BLYP+D3 run on MgGeAs2 in Pna21 finished: calculated lowest direct bandgap = 0.618 eV
r2SCANh run on Sc2InGaO6 in P-3m1, +0.75% uniaxial strain along [0001] finished: calculated lowest direct bandgap = 3.337 eV
DFT-HSE06 run on GeSnS2Se2, two-dimensional crystal, +2.4% biaxial strain in its plane finished: calculated lowest direct bandgap = 1.265 eV
revTPSS run on InGaTe2, sheet finished: calculated lowest direct bandgap = 1.453 eV